First-principles data

1. Pb2Cd2SSe3 (R3m, no. 160): HSE06 theoretical band gap 1.39 eV
2. intermetallic V2RhCo (P4/mmm, no. 123), on the lattice of V2RhPt: HISS theoretical band gap 0.00 eV